Simulation summary

amorphous SiO2 with a surface OH density of 4.1 nm⁻², band of the Si-O stretch of O bonded to Hf and Si (mixed with the antisymmetric Hf-O stretch of O bonded to Hf and Si; the lower in wavenumber of 2 such; one mode per cell) at the reacting site after the step (O)2HfCl2* + H2O → (O)2HfCl(OH)* + HCl (earlier: HfCl4 binds at O-H and loses Cl as HCl, then the grafted group loses Cl as HCl to another O-H), 1.5 nm² cell
functional: r²SCAN+rVV10
remark: such values missed their lab check in r2SCAN+rVV10; one small patch, and a learned potential made the glass; the product may have lower forms
harmonic vibrational frequency: 1028 cm^-1
harmonic wavenumber ν̃ of the deuterated analogue (D instead of H): 1025 cm^-1